DFT results

crystal & symmetry & case & theory & remark & volume [A^3/atom] \\
\hline
Fe$_{2}$Ca$_{3}$O$_{5}$Cl$_{2}$ & I4/mmm, tetragonal & - & PBEsol & doubtful & 13.6 \\
C$_{5}$H$_{4}$As$_{2}$O$_{3}$Se$_{2}$ & P$\bar{1}$, triclinic & at 2 GPa & r2SCAN+D4 & - & 13.5 \\